Calculated properties

Within EV93, InTe$_{2}$ (No. 164) (+1% biaxial strain in the (10-10) plane, other dimensions held) is found to have an electronic density of states near the Fermi level (within about 0.2 eV) of 0.625 states/eV per atom and a mean carrier speed at the Fermi energy of 6.635 10⁵ m/s.
Within MS-PBEl, Co3CuAl4 (Pmmm) (on the lattice of Rh3CuAl4) is found to have an electronic density of states near the Fermi level (within about 0.2 eV) of 0.300 states/eV per atom, a DOS spin polarization near E$_{F}$ of 20.61 % and a max. atomic spin moment m$_{s}$ of 1.057 Bohr magnetons.
Within DFT (r2SCAN), SnGeSi$_{4}$C$_{4}$ (No. 8) (-1.2% biaxial strain in the (010) plane) is found to have an electronic density of states near the Fermi level (within about 0.2 eV) of 0.069 states/eV per atom, an elastic strain energy of 4.439 meV atom⁻¹ and a mean biaxial stress (tension positive) of -4.379 GPa.
Within DFT (r2SCAN), Ni$_{5}$PbAs (No. 123) (on the lattice of Ni5GeAs) is found to have an electronic density of states near the Fermi level (within about 0.2 eV) of 0.553 states/eV per atom.
Ca$_{2}$Pd$_{3}$As (No. 166) was studied in MS2, where its electronic density of states near the Fermi level (within about 0.2 eV) equals 0.427 states/eV per atom.
Within rev-vdW-DF2, Hf$_{2}$TiSe$_{3}$Te$_{3}$ (No. 156) (remark: doubtful: the average over energy may be far from the value at the Fermi level itself, and can even change the other way) is found to have an electronic density of states near the Fermi level (within about 0.2 eV) of 0.301 states/eV per atom.
Zr$_{3}$W$_{2}$ (No. 139) (+0.8% uniaxial strain along [001]) was studied in hybrid DFT (HSE06), where its electronic density of states near the Fermi level (within about 0.2 eV) equals 0.878 states/eV per atom, its elastic strain energy equals 0.207 meV atom⁻¹ and its σ (uniaxial, tension positive) equals 0.645 GPa.
Within r2SCAN+SOC, Y$_{4}$AsN$_{2}$Se (No. 10) is found to have an electronic density of states near the Fermi level (within about 0.2 eV) of 0.241 states/eV per atom.
Nb3B4 (Immm) was studied in optPBE-vdW, where its electronic density of states near the Fermi level (within about 0.2 eV) equals 0.299 states/eV per atom.
Within WC, Ni$_{2}$Se$_{3}$ (No. 148) (-1.5% biaxial strain in the (0001) plane, other dimensions held) is found to have an electronic density of states near the Fermi level (within about 0.2 eV) of 0.599 states/eV per atom.
AgPdNiGa (No. 47) was studied in DFT (r2SCAN), where its electronic density of states near the Fermi level (within about 0.2 eV) equals 0.271 states/eV per atom.
Nb$_{3}$V$_{3}$Fe$_{2}$ (No. 69) (Fmmm order with 50% unlike pairs) was studied in DFT (PBEsol), where its electronic density of states near the Fermi level (within about 0.2 eV) equals 0.755 states/eV per atom and its energy relative to the Fmmm ordering with 75% unlike pairs equals -19.2 meV atom⁻¹.
Within GAM, AuPd$_{2}$CuSn$_{2}$ (No. 156) (+0.5% uniaxial strain along [1-100]) is found to have an electronic density of states near the Fermi level (within about 0.2 eV) of 0.306 states/eV per atom, an elastic strain energy of 0.017 meV atom⁻¹ and a σ (uniaxial, tension positive) of 0.306 GPa.
Within TM, UCoGa (P-62m) (+1.6% biaxial strain in the (0001) plane) is found to have an electronic density of states near the Fermi level (within about 0.2 eV) of 1.056 states/eV per atom, a DOS spin polarization near E$_{F}$ of 32.78 % and a max. atomic spin moment m$_{s}$ of 1.573 Bohr magnetons.
Ta$_{2}$NbGe$_{2}$ (No. 127) was studied in HLE17, where its electronic density of states near the Fermi level (within about 0.2 eV) equals 0.661 states/eV per atom.
Mn$_{2}$CrGeS$_{6}$ (No. 146) (+4.5% uniaxial strain along [0001], other dimensions held) was studied in optB88-vdW, where its electronic density of states near the Fermi level (within about 0.2 eV) equals 0.594 states/eV per atom, its DOS spin polarization near E$_{F}$ equals -62.76 % and its max. atomic spin moment m$_{s}$ equals 2.569 Bohr magnetons.